DFT results

According to HSE06, EuIn2Ir4Ge4 (I-42m) has a magnetic moment per atom of 0.64 μ_B/atom. At the r2SCAN level, a (110) film of Sr2Sn2Bi (about 9 Å thick (on the ordered crystal's own axes), with In for the outermost Sn) shows a computed electronic band gap of 0.00 eV. At the TM level, Ag2Ti2HfS6 (P-31m) (remark: doubtful: it includes the strain energy of another functional's geometry) shows a formation energy of -1.13 eV atom⁻¹. According to PBEsol, an antimony substitutional on bismuth (next to 4 Se and 2 Te) in Bi3TeSe3 (P21/m) (1 in 12) has a density of states within about 0.4 eV of the Fermi energy of 0.300 states/eV per atom. According to r2SCAN, laurionite-type SrHOI has a mean atomic volume of 22.3 Å³ per atom. At the rMS-RPBEl level, a neutral palladium vacancy defect in BaPd4BiP2 (P4/mmm) (32-atom cell, from the pure elements) (remark: doubtful: it includes the strain energy of another functional's geometry) shows an E_f of 0.89 eV. According to PBEsol+DMFT, a neutral Mn vacancy (site 3 of 3) in Mn3TeO8 (P2) (24-atom cell) has a largest paramagnetic-state d-shell local moment at long times of 2.982 μB and a highest instantaneous on-site magnetic moment of the d electrons of 3.168 μB. According to SevenNet-l3i5 (machine-learned potential), TiCoNiZn (F-43m) has a mean atomic volume of 12.5 Å³ per atom.